First-principles data

With r2SCAN, we obtain for Cd2GeTe4 (I-4) (remark: without LO-TO splitting) a highest Γ-point phonon frequency of 232 1/cm.